DFT results

a 4-atom Sn cluster on Ru(0001), with a full layer of H in fcc hollows / r2SCAN+rVV10 (remark: this method missed its lab check; reactions weren't searched for, so a lower one may exist) / ΔE (surface-bond-breaking vs lowest-energy intact configuration): 0.63 eV